{"compound": "Bi1 O2 S1 Sc1", "space_group": "P-6m2", "system": "neutral Sc vacancy (V(Sc)), supercell size: 30 atoms, reference: pure elements", "method": "DFT-PBEsol", "defect formation energy [eV]": 9.74}
{"compound": "Bi1 In1 Ir1", "space_group": "F-43m", "method": "DFT-PBE", "theoretical band-gap energy [eV]": 0.00}
{"compound": "Al2Cu", "space_group": "P-3m1", "system": "neutral Cu-on-Al antisite, 27-atom cell, Al-rich", "method": "LAK", "remark": "doubtful: it includes the strain energy of another functional's geometry", "defect formation energy [eV]": 0.31}
{"compound": "hP12-WB2", "space_group": "P63/mmc", "system": "neutral W vacancy, 48-atom cell", "method": "r2SCAN+rVV10", "N(E) within ~0.4 eV of E_F [states/eV per atom]": 0.254}
{"compound": "As2 Se3", "space_group": "C2/m", "method": "PBE0@PBE", "theoretical band-gap energy [eV]": 1.48, "expt.": "As2 Se3 (amorphous): optical gap 1.76 eV (298 K, Tauc gap)"}
{"compound": "Ru", "system": "thin film exposing the (10-10) face, approx. thickness 9 Å, Co instead of the outermost Ru", "method": "DFT-PBE", "N(E) within ~0.2 eV of E_F [states/eV per atom]": 1.269, "spin polarization near the Fermi level [%]": -1.63, "largest local magnetic moment (spin contribution) [μ_B]": 1.715}
{"compound": "(11-20) ordered Mg0.5Zn0.5O surface", "space_group": "R-3m", "system": "d_slab = 4.5 Å", "method": "DFT-PBEsol", "CBM depth below vacuum [eV]": 4.44}
{"compound": "C6 Si5 Sn1", "space_group": "P3m1", "method": "DFT-HSE06", "theoretical widest DOS gap near the Fermi level E_F [eV]": 1.762, "theoretical energy of the lowest unoccupied state relative to the highest occupied state [eV]": 1.762}
{"compound": "Al3 As3 In3 P1 Sb2", "space_group": "P31m", "method": "DFT-PBEsol", "bulk modulus B_0 [GPa]": 59}
{"compound": "BiSbS3", "space_group": "C2/m", "system": "sheet, 2 layers", "method": "r2SCAN+D3(BJ)", "CBM depth below vacuum [eV]": 5.16}
{"compound": "Fe2PtPd", "space_group": "Pmmm", "system": "(110) surface, 4.3 Å film", "method": "DFT-PBE", "N(E) within ~0.2 eV of E_F [states/eV per atom]": 0.820, "spin polarization near the Fermi level [%]": -65.90, "largest local magnetic moment (spin contribution) [μ_B]": 3.062}
{"compound": "C2 Ta1 Ti1", "space_group": "R-3m", "system": "substitutional N on the C site (N(C)), site fraction 1/14", "method": "PET-OMat-S (machine-learned potential)", "substitution energy [eV]": -1.29}
{"compound": "(110) fluorite SrF2 surface", "space_group": "Fm-3m", "system": "d_slab = 10.0 Å", "method": "DFT (LDA)", "CBM depth below vacuum [eV]": 1.06}
{"compound": "C1 Ge1 Si2", "space_group": "Pmm2", "method": "GFN1-xTB (tight binding)", "N(E) within ~0.4 eV of E_F [states/eV per atom]": 0.155}
{"compound": "TaMoSe4", "system": "Bi substituting for Ta in a sheet, 16.7% Bi", "method": "DFT-PBE", "thickness d from the bottommost to the topmost atom [Å]": 3.421, "avg. dopant–NN distance (6 neighbors) [Å]": 2.840, "ΔA_atom/A_atom [%]": 2.079}
{"compound": "ordered Na3OBr0.5Cl0.5", "space_group": "Fm-3m", "system": "neutral Br antisite on the Cl site (Br(Cl)), cell size N_atoms = 40", "method": "DFT-r2SCAN", "mean radial displacement of the defect's first coordination shell (positive outward) [Å]": 0.022, "largest displacement magnitude among host-lattice atoms [Å]": 0.022}